Simulation summary

Within ωB97M-V/SMD//B3LYP-D4, the aqueous cleavage of the Si-Si bond of SiF3-SiH2CH3 (a cluster model of carbon-doped silicon) by water (associative reaction in pure water with 3 more waters included explicitly) (remark: this method missed its lab check; a lower path may exist) is found to have a Gibbs energy barrier at 25 °C (largest rise from the reactants or any minimum reached first) of 128.4 kJ/mol and a log10 of the Eyring rate per bond in s⁻¹ (25 °C, in pure water) of -9.7.
Within PBE0-D3(BJ)/SMD//B3LYP-D4, the aqueous oxidation of the Ge-Ge bond of Ge(OGeH3)3-GeH3 (a cluster model of germanium under its native oxide) by H2O2 (3 extra explicit H2O, [etchant] = 1 M, multistep oxidation pathway) (remark: this method missed its lab check; ωB97M-V's barriers for Ge and SiGe are far above those from measured etch rates) is found to have a Gibbs energy barrier at 25 °C (largest rise from the reactants or any minimum reached first) of 108.9 kJ/mol and a log10 of the Eyring rate per bond in s⁻¹ (25 °C, 1 mol/L of etchant) of -6.3.
the cleavage of the In–N bond by aqueous HF2⁻ in the InCl2(H2O)-NHIn(OH)2(H2O) cluster model of InN (3 additional explicit water molecules, 1 M etchant, alternative to the lowest pathway found, incoming group binds to the metal first) was studied in ωB97M-V/C-PCM//B3LYP-D4 (remark: this method missed its lab check; the metal has fewer neighbors than in many solids, so may react far more easily than its film; the metal may hold too few waters; ωB97M-V's barriers on metals are below measured ones; forms with a further bridge, which can be much lower, were left out), where its Gibbs energy barrier at 25 °C (largest rise from the reactants or any minimum reached first) equals 78.8 kJ/mol.
the reaction SiH(SiH3)2-SiH3 + HF2⁻ (Si-Si cleavage, aqueous, Si cluster model) (1 further explicit water, etchant at 1 mol/L, associative path) was studied in ωB97M-V/SMD//B3LYP-D4 (remark: this method missed its lab check; rough, as its top isn't a saddle; with so few waters the barrier may be far off), where its Gibbs energy barrier at 25 °C (largest rise from the reactants or any minimum reached first) equals 115.5 kJ/mol, its log10 of the Eyring rate per bond in s⁻¹ (25 °C, 1 mol/L of etchant) equals -7.5 and its log10 of the second-order Eyring rate constant per bond in L mol⁻¹ s⁻¹ (25 °C, dilute limit) equals -7.5.
Within r²SCAN-D4/SMD//B3LYP-D4, aqueous Si–Si bond cleavage in Si(SiH3)2F-SiH3 (a cluster model of silicon) by H2O with the assistance of NH3 (3 additional explicit water molecules, 1 M etchant, associative mechanism) (remark: this method missed its lab check) is found to have a Gibbs energy barrier at 25 °C (largest rise from the reactants or any minimum reached first) of 48.1 kJ/mol and a log10 of the Eyring rate per bond in s⁻¹ (25 °C, 1 mol/L of etchant) of 4.4.
Within ωB97M-V/SMD//B3LYP-D4, hydrolysis of the Si–O bond in the SiO2 cluster model Si(OH)2F-OSi(OH)3 by H2O in aqueous solution (microsolvated by 4 additional waters, in pure water, associative channel, not the lowest located) (remark: this method missed its lab check) is found to have a Gibbs energy barrier at 25 °C (largest rise from the reactants or any minimum reached first) of 53.8 kJ/mol.
Within ωB97M-V/C-PCM//B3LYP-D4, aqueous-phase Si–C bond cleavage by H2O in a Si(OH)3-CH3 cluster model of low-k organosilicate glass (no added explicit water, 1 mol L⁻¹ etchant, direct reaction path bypassing any adduct) (remark: this method missed its lab check) is found to have a Gibbs energy barrier at 25 °C (largest rise from the reactants or any minimum reached first) of 211.0 kJ/mol and a log10 of the Eyring rate per bond in s⁻¹ (25 °C, in pure water) of -24.2.
Within r²SCAN-D4/SMD//B3LYP-D4, Si-N bond breaking by acid hydrolysis (H3O⁺ in water, Si3N4 cluster model Si(NHSiH3)2(OH)-NHSiH3) (associative alternative to the lowest reaction path identified, at 1 M etchant with 3 more explicit waters) (remark: this method missed its lab check; ωB97M-V's Si-N barriers are far below those from measured etch rates) is found to have a Gibbs energy barrier at 25 °C (largest rise from the reactants or any minimum reached first) of 54.8 kJ/mol.
Within ωB97M-V/C-PCM//B3LYP-D4, the reaction in which H2O2 oxidizes the Si-Si bond of the silicon model cluster Si(SiH3)(OH)2-SiH3 in water (without additional explicit water molecules, one-step (concerted) oxidation, etchant at 1 M) (remark: this method missed its lab check; probably too high, as this functional overestimates saddles with a long O-O bond) is found to have a Gibbs energy barrier at 25 °C (largest rise from the reactants or any minimum reached first) of 136.3 kJ/mol and a log10 of the Eyring rate per bond in s⁻¹ (25 °C, 1 mol/L of etchant) of -11.1.
Within r²SCAN-D4/SMD//B3LYP-D4, the Si–C cleavage reaction of Si(OH)3-CH2SiH3 (a cluster modeling SiC or SiCO) with HF in water (associative alternative to the lowest reaction path identified, at 1 M etchant with 6 more explicit waters) (remark: this method missed its lab check) is found to have a Gibbs energy barrier at 25 °C (largest rise from the reactants or any minimum reached first) of 158.2 kJ/mol.
Within ωB97M-V/C-PCM//B3LYP-D4, the aqueous cleavage of the In-O bond of In(OH)2(H2O)-OGa(OH)2(H2O) (a cluster model of an oxide of In, Ga, Zn or Sn, such as IGZO or ITO) by HF with H3O⁺ (route starting with metal binding of the new group, in 1 M pre-associated etchant with 3 extra explicit solvent waters) (remark: this method missed its lab check; the metal has fewer neighbors than in many solids, so may react far more easily than its film; the metal may hold too few waters; ωB97M-V's barriers on metals are below measured ones; forms with a further bridge, which can be much lower, were left out) is found to have a Gibbs energy barrier at 25 °C (largest rise from the reactants or any minimum reached first) of 42.1 kJ/mol and a log10 of the Eyring rate per bond in s⁻¹ (25 °C, 1 mol/L of preassociated etchant) of 5.4.
Within r²SCAN-D4/SMD//B3LYP-D4, Al–As bond cleavage in Al(OH)2(H2O)-AsH2 (a cluster model of AlAs) by HF in aqueous solution (plus 3 explicit H2O, etchant conc. 1 M, route beginning with attachment of the incoming group to the metal) (remark: this method missed its lab check; the metal has fewer neighbors than in many solids, so may react far more easily than its film; the metal may hold too few waters; ωB97M-V's barriers on metals are below measured ones) is found to have a Gibbs energy barrier at 25 °C (largest rise from the reactants or any minimum reached first) of 40.1 kJ/mol and a log10 of the Eyring rate per bond in s⁻¹ (25 °C, 1 mol/L of etchant) of 5.8.
the aqueous cleavage of the Ti-O bond of Ti(OH)3-OTi(OH)3 (a cluster model of TiO2) by oxalic acid (3 further explicit waters, etchant at 1 mol/L, a path on which the metal first binds the new group) was studied in r²SCAN-D4/SMD//B3LYP-D4 (remark: this method missed its lab check; the metal has fewer neighbors than in many solids, so may react far more easily than its film; the metal may hold too few waters; ωB97M-V's barriers on metals are below measured ones; forms with a further bridge, which can be much lower, were left out), where its Gibbs energy barrier at 25 °C (largest rise from the reactants or any minimum reached first) equals 57.5 kJ/mol and its log10 of the Eyring rate per bond in s⁻¹ (25 °C, 1 mol/L of etchant) equals 2.7.
Within PBE0-D3(BJ)/SMD//B3LYP-D4, the F⁻-induced scission of the Sc–O bond of Sc(OH)2(H2O)-OSi(OH)3 (a model cluster for Sc silicate) in water (3 additional explicit water molecules, 1 M etchant, alternative to the lowest pathway found, incoming group binds to the metal first) (remark: this method missed its lab check; the metal has fewer neighbors than in many solids, so may react far more easily than its film; the metal may hold too few waters; ωB97M-V's barriers on metals are below measured ones; forms with a further bridge, which can be much lower, were left out) is found to have a Gibbs energy barrier at 25 °C (largest rise from the reactants or any minimum reached first) of 42.1 kJ/mol.
Within PBE0-D3(BJ)/SMD//B3LYP-D4, the aqueous oxidation of the Si-Si bond of SiHF-Si on an edge of a ten-atom cage cut from silicon and capped with H, as on a (100) face (a cluster model of silicon) by peracetic acid with HF (3 further explicit waters, etchant at 1 mol/L, its parts already together, an alternative to the lowest path found, one-step oxidation) (remark: this method missed its lab check) is found to have a Gibbs energy barrier at 25 °C (largest rise from the reactants or any minimum reached first) of 73.0 kJ/mol.
Within LC-ωPBE-D3(BJ)/SMD//B3LYP-D4, the cleavage of the Ta–O bond by aqueous HF2⁻ in the TaO(OH)2-OTaO(OH)2 cluster model of Ta2O5 (1 additional explicit water molecule(s), 1 M etchant, pathway starting with coordination of the new group to the metal) (remark: this method missed its lab check; the metal has fewer neighbors than in many solids, so may react far more easily than its film; the metal may hold too few waters; with so few waters the barrier may be far off; ωB97M-V's barriers on metals are below measured ones; forms with a further bridge, which can be much lower, were left out) is found to have a Gibbs energy barrier at 25 °C (largest rise from the reactants or any minimum reached first) of 63.0 kJ/mol and a log10 of the Eyring rate per bond in s⁻¹ (25 °C, 1 mol/L of etchant) of 1.8.